Calculated properties

formula & space group & system & method & remark & average electron effective mass [m_0] \\
\hline
MgZnO$_2$ & P3m1, trigonal & - & GGA-PBEsol & - & 0.27 \\
cubic AlLaO$_3$ & Pm-3m, cubic & - & GGA-PBEsol & - & 0.52 \\
Sn2CN4 & Aea2 & - & GGA-PBEsol & - & 0.60 \\
AlInGa2O6 & R3 & - & GGA-PBEsol & - & 0.24 \\
In$_2$Ge$_2$O$_7$ & Fd-3m, cubic & +2% biaxial strain in the (001) plane, other dimensions held & DFT-LDA & - & 0.18 \\
CaPbTi2O6 & P4mm & at 10 GPa & GGA-PBE & doubtful & 0.65 \\
Pb2TiSnO6 & Pmm2 & - & MS2 & - & 0.51 \\
spinel CdAl$_2$O$_4$ & - & - & DFT-LDA & - & 0.31 \\
Tl$_2$CdSnTe$_4$ & I-42m, tetragonal & +1.5% uniaxial strain along [110] & DFT-LDA & doubtful & 0.17 \\
phenacite-type Ge$_3$N$_4$ & - & - & GGA-PBE & - & 0.23 \\
ordered InTe0.125Se0.125S0.75 & Cm, no. 8 & - & r2SCAN meta-GGA & - & 0.45 \\
PbGe3Se4 & Pm & +3% biaxial strain in the (001) plane, other dimensions held & GLLB-SC & doubtful & 0.33 \\
InGa$_2$Sb$_2$As & P3m1, trigonal & at 6 GPa & GGA-PBEsol & doubtful: the gap is so narrow that the bands may be inverted & 0.03 \\
LaPb2NbO6 & Pmm2 & - & GGA-PBEsol & - & 0.40 \\
cubic perovskite PbSnO$_3$ & Pm-3m, cubic & - & MS2 & - & 0.26 \\
Sc2O3 & R-3c & on the lattice of Y2O3 & RPBE & - & 2.25 \\